| Crystal | Symmetry | Theory | Result |
|---|---|---|---|
| Sr4Ca4Mg | I4/mmm, tetragonal | r2SCAN | mean Bader basin volume (Sr) 33.5 Å³; mean Bader basin volume (Ca) 51.4 Å³; mean Bader basin volume (Mg) 72.6 Å³ |
| Cs4V2O3S4 | Pnma | r²SCAN+rVV10 | mean Bader basin volume (Cs) 35.8 Å³; mean Bader basin volume (V) 8.8 Å³; mean Bader basin volume (O) 18.2 Å³; mean Bader basin volume (S) 34.7 Å³ |
| Cd3BeS4 | I-42m, tetragonal | r2SCAN | mean Bader basin volume (Cd) 20.1 Å³; mean Bader basin volume (Be) 2.1 Å³; mean Bader basin volume (S) 28.5 Å³ |
| LiTl3Mn2Br9 | P-3m1 | r²SCAN+U+rVV10 | mean Bader basin volume (Li) 3.6 Å³; mean Bader basin volume (Tl) 32.3 Å³; mean Bader basin volume (Mn) 11.0 Å³; mean Bader basin volume (Br) 33.4 Å³ |
| ZnMo6Te6 | C2, monoclinic | r²SCAN+rVV10 | mean Bader basin volume (Zn) 15.2 Å³; mean Bader basin volume (Mo) 15.3 Å³; mean Bader basin volume (Te) 37.0 Å³ |
| V2RhIr3 | Cmmm, orthorhombic | r2SCAN | mean Bader basin volume (V) 8.9 Å³; mean Bader basin volume (Rh) 13.8 Å³; mean Bader basin volume (Ir) 16.9 Å³ |
| Cr2Pd9In | P4/mmm, tetragonal | r2SCAN | mean Bader basin volume (Cr) 10.8 Å³; mean Bader basin volume (Pd) 16.2 Å³; mean Bader basin volume (In) 14.4 Å³ |
| SrMg8Al4 | I4/mmm, tetragonal | r2SCAN | mean Bader basin volume (Sr) 21.6 Å³; mean Bader basin volume (Mg) 10.5 Å³; mean Bader basin volume (Al) 42.8 Å³ |
| ordered Ti2Ga2.5Al0.5 | P4/m, tetragonal | r2SCAN | mean Bader basin volume (Ti) 11.8 Å³; mean Bader basin volume (Ga) 18.6 Å³; mean Bader basin volume (Al) 13.8 Å³ |
| InClF2 | P42/mnm, tetragonal | r2SCAN | mean Bader basin volume (In) 12.0 Å³; mean Bader basin volume (Cl) 28.5 Å³; mean Bader basin volume (F) 15.1 Å³ |
| Ca4PtAu | P4/mmm, tetragonal | r2SCAN | mean Bader basin volume (Ca) 17.2 Å³; mean Bader basin volume (Pt) 53.0 Å³; mean Bader basin volume (Au) 54.4 Å³ |
| Mg2MnNbN4 | P2/m, monoclinic | r2SCAN | mean Bader basin volume (Mg) 4.6 Å³; mean Bader basin volume (Mn) 8.0 Å³; mean Bader basin volume (Nb) 9.6 Å³; mean Bader basin volume (N) 13.5 Å³ |
| Zr3VFe4 | P4/mmm | r2SCAN | mean Bader basin volume (Zr) 14.6 Å³; mean Bader basin volume (V) 12.1 Å³; mean Bader basin volume (Fe) 17.6 Å³ |
| SrCrMnP2 | I-4m2, tetragonal | r2SCAN | mean Bader basin volume (Sr) 19.0 Å³; mean Bader basin volume (Cr) 12.5 Å³; mean Bader basin volume (Mn) 12.7 Å³; mean Bader basin volume (P) 26.1 Å³ |
| Ba2Pd6AuSb | C2/m, monoclinic | r2SCAN | mean Bader basin volume (Ba) 26.8 Å³; mean Bader basin volume (Pd) 21.7 Å³; mean Bader basin volume (Au) 25.3 Å³; mean Bader basin volume (Sb) 23.5 Å³ |
| Tl2Ca3Cl8 | C2/m, monoclinic | r²SCAN+rVV10 | mean Bader basin volume (Tl) 33.0 Å³; mean Bader basin volume (Ca) 13.1 Å³; mean Bader basin volume (Cl) 35.0 Å³ |
| C9H19NO7 | P1, triclinic | r²SCAN+rVV10 | mean Bader basin volume (C) 7.1 Å³; mean Bader basin volume (H) 4.9 Å³; mean Bader basin volume (O) 16.3 Å³; mean Bader basin volume (N) 7.3 Å³ |
| C6H3KN2O4 | Cc | r²SCAN+rVV10 | mean Bader basin volume (K) 21.4 Å³; mean Bader basin volume (C) 7.3 Å³; mean Bader basin volume (O) 16.8 Å³; mean Bader basin volume (N) 16.6 Å³; mean Bader basin volume (H) 4.3 Å³ |
| Zr5Ag | P4/mmm, tetragonal | r2SCAN | mean Bader basin volume (Zr) 21.9 Å³; mean Bader basin volume (Ag) 24.0 Å³ |
| MgVAsO6 | P-31c, trigonal | r2SCAN | mean Bader basin volume (Mg) 5.0 Å³; mean Bader basin volume (V) 6.1 Å³; mean Bader basin volume (As) 5.7 Å³; mean Bader basin volume (O) 12.4 Å³ |
| VS | P-6m2, hexagonal | r2SCAN | mean Bader basin volume (V) 9.8 Å³; mean Bader basin volume (S) 16.8 Å³ |
| SrY2Mg | P4mm, tetragonal | r2SCAN | mean Bader basin volume (Sr) 26.6 Å³; mean Bader basin volume (Y) 36.4 Å³; mean Bader basin volume (Mg) 38.3 Å³ |
| BaNiPtIn2 | P4/nmm, tetragonal | r2SCAN | mean Bader basin volume (Ba) 26.0 Å³; mean Bader basin volume (Ni) 18.6 Å³; mean Bader basin volume (Pt) 29.5 Å³; mean Bader basin volume (In) 21.6 Å³ |
| Y3NiPt2Zn3 | P-62m | r2SCAN | mean Bader basin volume (Y) 14.9 Å³; mean Bader basin volume (Ni) 17.7 Å³; mean Bader basin volume (Pt) 27.8 Å³; mean Bader basin volume (Zn) 17.2 Å³ |